Mg₂Ag₆B (magnesium silver boride) (Fm-3m) by BEEF-vdW → mean atomic volume 17.8 A^3/atom
ordered NbAs₀.₂₅P₀.₇₅ (C2), +1.5% biaxial strain parallel to (001) by HSE12s → mean atomic volume 16.4 A^3/atom
PbSnSSe (P2₁/m) by DFT-PBEsol → mean atomic volume 25.9 A^3/atom
K₂BaS₂ (potassium barium sulfide) (I4/mmm) by WC → mean atomic volume 28.7 A^3/atom
WMnFeAl (F-43m), +2% biaxial strain in the (001) plane by DFT (r2SCAN) → mean atomic volume 12.6 A^3/atom
InGaSTe₂ (Cc), -0.5% biaxial strain parallel to (001) by DFT (LDA) → mean atomic volume 29.2 A^3/atom
Ta₂AgCl₁₂ (tantalum silver chloride) (P-1) by rVV10 → mean atomic volume 25.3 A^3/atom
antiperovskite Mn₃InN (Pm-3m) by DFT (r2SCAN) → mean atomic volume 13.6 A^3/atom